[r2SCAN, harmonic] Mg₇Ag₂ (P3̄m1): min. optical phonon freq. at Γ (DFT-r2SCAN, neg. if imag.) = 47 cm-1, highest optical phonon frequency at the Gamma point calculated with r2SCAN without LO/TO splitting = 285 cm-1, r2SCAN minimum phonon frequency ω_min over cell-doubling modes (< 0 if imaginary) = 21 cm-1, largest imaginary phonon frequency (r2SCAN, given as negative, 0 if none) = 0 cm-1, highest r2SCAN phonon frequency = 303 cm-1, r²SCAN mean phonon frequency = 168 cm-1
[r2SCAN meta-GGA] LiTm2Rh3 (P-3m1) (remark: 4f moments left out): total magnetic moment per atom = 0.00 μB per atom
[the Boltzmann equation for a metal (r2SCAN, scaled by Ziman's formula, with PBEsol's spin-orbit correction)] Hf₂CBi (P6₃/mmc), spin-orbit: if heavy: phonon-limited resistivity at 77 K from the Ziman formula (r2SCAN, including any spin-orbit correction) = 4.27 μΩ cm
[r2SCAN, from the Fermi surface] Sc₂OsRh (Fm3̄m): ⟨ω_p⟩ = 6.87 eV
[r2SCAN meta-GGA] Sr₂CuFeO₃S (P4/nmm): volumetric mass density = 5.26 g/cm^3, energy relative to competing phases = -5 meV atom⁻¹, cohesive energy = 5.07 eV per atom
[Boltzmann equation in the hybrid HSE06] stillwellite-type lanthanum borogermanate (P3₁): fractional contribution of the wave-like channel to κ_ph at T = 300 K (BTE, HSE06 force constants) = 13.45 %, ratio of maximum to minimum directional lattice thermal conductivity at 300 K from the Boltzmann transport equation with HSE06 = 1.89, HSE06 lattice thermal conductivity along the least conductive direction at 300 K = 2.59 W/(m·K), mean relative phonon linewidth at 300 K (BTE, HSE06) = 1.98 %, mean phonon thermal conductivity at 300 K from Boltzmann transport with the HSE06 hybrid functional = 3.36 W/(m·K)
[GGA-PBEsol] DyB2C2 (P4/mbm), (102) surface: surface energy per unit area = 2.01 J m-2
[HSE06 hybrid DFT] Na₃BeAlSi₂O₈ (P2₁2₁2): calculated E_gap = 6.22 eV
[r2SCAN0] S12A7 (Sr₁₂Al₁₄O₃₃) (I4̄): calculated smallest direct band-gap energy E_g,dir = 3.77 eV, volumetric mass density = 3.53 g/cm^3, energy relative to competing phases = 17 meV atom⁻¹
[GGA-PBEsol] Mg₂TiIn₄ (Cmmm): E_form = -0.10 eV per atom
[GGA-PBEsol] V₂BC (Cmcm): volumetric mass density = 5.79 g/cm^3, energy relative to competing phases = 43 meV atom⁻¹, electronic density of states at the Fermi level N(E_F) = 0.51 per eV per atom
[optB88-vdW] P₂H (C2/m): E_form = 0.01 eV per atom; vs observed: P4H2 (phase not stated): formation enthalpy 28.84 kJ/mol (298 K)
[r2SCAN+rVV10] Ti₂SnO₆ (P4₂/mnm): lowest zone-center optical phonon frequency = -38 cm-1, highest zone-centre phonon wavenumber with the longitudinal-optical (LO) correction = 801 cm-1
[r2SCAN+U] Sr₃Cu₂O₅ (Immm): E_form = -2.22 eV per atom
[r2SCAN+rVV10] AsTeSe₃ (P2₁/m): volumetric mass density = 5.63 g/cm^3, energy relative to competing phases = 85 meV atom⁻¹, cohesive energy = 2.72 eV per atom, electronic density of states at the Fermi level N(E_F) = 0.25 per eV per atom
[r2SCAN meta-GGA] Nb₃Mo₁₃ (R3̄m), (0001) surface plane: surface energy per unit area = 3.22 J m-2